First-principles data

Task: estimate the DFT-r2SCAN result for the monoclinic strontium zinc tungstate (10-2) surface.
Answer: surface energy 1.11 J/m2